Computed values

Si2TaTi (P2/m, monoclinic) (in the TiTaAl2 lattice) was studied in HISS, where its electronic density of states near the Fermi level (within about 0.2 eV) equals 0.616 states/eV per atom and its average v_F equals 5.273 10⁵ m/s.
Within DFT-PBEsol, LuIn3C6N12 (R3) is found to have an enthalpy of formation of -0.18 eV atom⁻¹.
Within DFT-HSE06, ordered Cs2Te0.5Se0.5 (P4/mmm, tetragonal) is found to have a lowest q = 0 optical phonon frequency ν_opt (minus sign if imaginary) of 34.11 1/cm.
In2LaO6Sc (R-3, rhombohedral) (+0.8% [11-20] uniaxial strain) was studied in SevenNet-l3i5+D3(BJ) (machine-learned potential), where its volume equals 15.2 A^3/atom.
Within vdW-DF3-opt2, ordered Y3Al0.5Ga0.5N (Fm-3m, cubic) is found to have an electronic density of states near the Fermi level (within about 0.4 eV) of 0.381 states/eV per atom, a maximum phonon frequency at Γ (simulation cell) of 441.5 1/cm and an energy of mixing ΔE_mix (reference states: Y3GaN and Y3AlN, both in space group Pm-3m) of 0.413 meV atom⁻¹.
ordered TiTa0.5Nb0.5Ge (P-4m2, tetragonal) (in the Sc2TaNbGe2 lattice) was studied in DFT-HSE06, where its electronic density of states near the Fermi level (within about 0.2 eV) equals 0.552 states/eV per atom.
Al3V4 (I4/mmm, tetragonal) was studied in DFT-PBEsol, where its volume equals 14.0 A^3/atom.
Within DFT (LDA), Al2AsBi4Ga3 (Imm2, orthorhombic) is found to have a calculated band gap of 0.00 eV.
GaPtTa (F-43m, cubic) was studied in DFT-PBEsol (remark: doubtful), where its ε_s equals 25.8.
S4Se2TiV2 (P-3m1, trigonal) (in the TiSn2S4Se2 lattice) was studied in DFT-HSE06, where its electronic density of states near the Fermi level (within about 0.2 eV) equals 0.364 states/eV per atom, its near-E_F spin polarization equals 70.93 % and its highest spin moment of any atom equals 1.763 Bohr magnetons.
rock-salt quicklime (+0.8% (111) biaxial strain) was studied in DD-RSH-CAM, where its calculated band gap equals 7.14 eV. As measured, unstrained CaO (Fm-3m) has a band gap of 6.9 eV (direct, optical).
Within GAM, Mo4TaTi (P-3m1, trigonal) is found to have an electronic density of states near the Fermi level (within about 0.2 eV) of 0.904 states/eV per atom.